First-principles data

Compound, Symmetry, System, Theory, Remark, Surface formation energy [J/m2]
Lu17Al6MoO36, P1, (001) surface, r2SCAN, may be polar, 1.53
CaCu6As2(001), P4/mmm, -, r2SCAN, -, 0.64
CoSi4(001), I4/mmm, no spin, r2SCAN, -, 1.44
LuRuB2(101), Pnma, -, r2SCAN, -, 2.10
CaTe2O5(100), P21/c, -, r2SCAN, -, 0.33
Sc3TeSe(101), P21/m, -, r2SCAN, -, 0.73
VO(121), Pmmn, -, r2SCAN, -, 1.94
Sr3AlGe2(001), C2/m, -, r2SCAN, -, 0.51
2H-AgGaO2(20-21), -, -, r2SCAN+U+rVV10, may be polar, 1.30
LuScO2, R-3m, (10-11) surface, r2SCAN+rVV10, -, 1.50
Ag9GaSe6, P213, (100) surface, r2SCAN+rVV10, perhaps lowered by a distortion, 0.55
Y2GaGe2, Immm, (110) surface, r2SCAN, -, 0.97